Compound  Symmetry  Case  Theory  Remark  Result
β-Ga2O3  C2/m, no. 12  beryllium–silicon complex (Be_{Ga}–Si_{Ga}), charge +1, spin 1/2, on the Ga site with 4 O at a mean 1.84 Å and the Ga site with 4 O at a mean 1.84 Å, about Cs symmetry, nucleus: O with 1 Be at 2.04 Å and 2 Ga at 2.06 Å, with the most spin  r2SCAN on HSE06 geometries  in a test radical the isotropic part was over 25% off the all-electron value  isotropic hyperfine interaction with the oxygen-17 nucleus -102 MHz; uniaxial hyperfine constant b of the oxygen-17 nucleus (A∥ = a + 2b) -124 MHz
Zr2Al2O7 (amorphous)  -  one N2 molecule, lowest-energy interstitial site of one cell, centre 1.81 Å from the nearest pristine host atom, shortest contact with the host N···O 2.40 Å  r2SCAN on r2SCAN+rVV10 geometries  not checked against measurements; a learned potential made the glass; bonds of the glass change; for the intact gas, which may also react with the glass  energy of solution from the gas phase (negative if energetically favourable) 1.30 eV
cobalt silicide CoSi  P213, no. 198  one N atom captured by the Si monovacancy, nitrogen with 3 Co in its first coordination shell  r²SCAN  -  minimum N-Co distance 1.85 Å; off-center displacement of N from the vacancy at the nearest ideal Si site 0.58 Å
bare Ta(110) surface  -  ordered monolayer of the amine C10H6F17N (R-NH2 → RNH2*, R = 1H,1H,2H,2H-perfluorodecyl), 1-molecule cell, 2.61 molecules/nm²  rev-vdW-DF2  this kind of calculation missed its lab check  coating thickness t (highest atom of the surface before coating to highest atom of the monolayer, H ignored) 11.7 Å
film of SiO2 on (001) Si0.5Ge0.5 fully strained to Si  -  O atom (bonded to 2 Si at 1.62 to 1.65 Å with an angle of 150°; 3.2 Å from the defect's centre; 0.7 Å into the amorphous SiO2 from the interface) at a Si dangling bond (backed by three O) (charge 0; spin moment 1 μB; 3.2 Å into the amorphous SiO2 from the interface) in a stack  PBEsol ΔSCF on HSE06 geometries  atoms' shifts narrowly missed their lab check; one small model of the interface; the alloy is an ordered stand-in; the mean of any spin-split line  O 1s binding energy shift relative to the average inside the defect-free amorphous SiO2 -0.65 eV
the reaction CH3* → CH2* + H* on Al-terminated γ-TiAl(110) precovered with 10.2 CH3 per nm²  -  1.37 nm² cell  RPBE//rev-vdW-DF2  the surface itself rearranges; the layer rearranges into a lower form than its reference; the layer has a lower arrangement that the search missed; counts from the reactant's rearranged layer; the top may be too high, as its layer is in a higher form than the reactant's; may include a further rebuilding of the surface  forward barrier E_a,fwd, referenced to the adsorbed reactant 0.68 eV; activation barrier for the back reaction starting from separately adsorbed products 1.43 eV
wurtzite OZn  -  copper–sulfur complex (Cu_{Zn}–S_{O}), charge +2, C1 symmetry, local vibrational mode: the 3rd highest of 3 found about its light atoms, mostly of atoms other than the defect's S, in a phonon gap  r²SCAN  its lab check passed, but had no case like this  harmonic frequency ω 288 cm^-1; harmonic vibrational wavenumber after ³²S → ³⁴S isotopic substitution at the S atom of the defect 287 cm^-1; harmonic wavenumber after ¹⁶O → ¹⁸O isotopic substitution of one oxygen atom 1.66 Å from the defect's sulfur 279 cm^-1
theta-Al2O3  -  fluorine–gallium complex (F_{O}–Ga_{Al}), charge 0, spin 1/2, on the Al site with 4 O at a mean 1.77 Å and the O site with 3 Al at a mean 1.83 Å, about Cs symmetry, nucleus: O with 3 Al at 1.77 to 1.88 Å, 3.46 Å from the atom with the most spin, mean of 2 alike  DD-PBE0 on HSE06 geometries  this charge is never the stable one  isotropic hyperfine interaction with the oxygen-17 nucleus -9.86 MHz; uniaxial hyperfine constant b of the oxygen-17 nucleus (A∥ = a + 2b) -0.91 MHz; quadrupolar coupling constant χ of oxygen-17 3.35 MHz; Voronoi atomic spin population ρ 0.009 electrons